First-principles data

| Formula | Space group | Functional | Result |
|---|---|---|---|
| monoclinic UZr3N4 | P2/c, no. 13 | r²SCAN | plasma energy 2.70 eV; root-mean-square Fermi velocity 2.62 ×10⁵ m/s; resistivity–mean free path product (ρλ) 19.2 ×10⁻¹⁶ Ω m²; minimum plasma energy ħω_p 2.50 eV; largest principal plasma frequency 2.94 eV; ρλ product along the best axis 16.5 ×10⁻¹⁶ Ω m² |
| triclinic NpCl2F2 | P-1, no. 2 | HSE | computed band gap 3.3 eV |
| triclinic Li2ThSnCl8 | P-1, no. 2 | HSE | computed minimum direct band gap 4.36 eV; computed band gap with SOC 4.19 eV; computed direct band gap with SOC 4.24 eV |
| monoclinic Ag2CuF4 | C2/m, no. 12 | r2SCAN shifted to the HSE06 gap | computed energy difference ΔE (absorption onset minus band gap) 0.43 eV; direct absorption onset at α = 10 μm⁻¹ 3.44 eV; α at 589 nm (direct transitions only) 0.00 per μm; ideal solar cell efficiency η (thickness L = 0.5 μm, direct absorption) 4.6 % |
| Ba2Cu3Au | Fmmm | r²SCAN | shear modulus 21.0 GPa; modulus of elasticity in tension 54.8 GPa; Poisson's ratio (μ) 0.30; ρ 7.17 g/cc; bulk modulus (K) 46.1 GPa; A^U 0.09 |
| cubic NbWZn4 | F-43m, no. 216 | r²SCAN | unscreened Drude plasma frequency ħω_p 3.67 eV; energy of the lowest-lying plasmon 17.03 eV; solar absorptance α_s (opaque) 46 %; luminous transmittance of a 10 nm thick film 21 %; absorptive part ε_2 of the interband dielectric function averaged from 800 to 2500 nm 30 |
| rhombohedral Ba3CeZrS6 | R-3c, no. 167 | r2SCAN+rVV10 | first-neighbor distance r(Zr–S) 2.61 angstrom; first-neighbor distance r(Ce–S) 2.86 angstrom; first-neighbor distance r(Ba–S) 3.14 angstrom |
| monoclinic SbNS | P21/c, no. 14 | r2SCAN+rVV10 | elastic modulus c46 -1.1 GPa |
| rhombohedral LiTlPb2I6 | R3, no. 146 | r2SCAN+rVV10 | electric field gradient V_zz at Li 0.00 ×10²¹ V/m²; electric field gradient V_zz at Tl 1.50 ×10²¹ V/m²; EFG asymmetry parameter η at the Tl site 0.00 |
| monoclinic CaV2(PO4)3 | C2, no. 5 | r2SCAN+U | formation enthalpy -2.7 eV/atom |
| orthorhombic V2WCr2 | Cmcm, no. 63 | r²SCAN | electric field gradient V_zz at W 2.29 ×10²¹ V/m²; EFG asymmetry parameter η at the W site 0.68 |
| tetragonal Sr2Pt4CuSn3 | P-4m2, no. 115 | r²SCAN | volume 22 A^3/atom |
| Er(ClO4)3·H2O | P-1 | r²SCAN | density of states effective mass for electrons 6.7 m_e; effective DOS N_c (T = 300 K) 4.3e+20 cm^-3; energy of the next conduction band above the lowest one 0.12 eV; density-of-states mass m_d* for holes 27 m_e; N_v at 300 K 3.4e+21 cm^-3; E(VB) − E(VB−1) 0.00 eV |
| hexagonal La2B3Cl | P-6m2, no. 187 | r²SCAN | volume 18 A^3/atom |
| monoclinic Ag3IrF7 | Cm, no. 8 | r²SCAN | hole effective mass along [010] 2.9 m_e; m* of holes at 13° from the c-axis 3.3 m_e; hole effective mass at 13° from the normal to the bc plane 13 m_e |
| orthorhombic Ni4GeP | Pnma, no. 62 | r²SCAN | average Bader charge of Ni 0.10 e; average Bader charge of Ge 0.05 e; average Bader charge of P -0.44 e |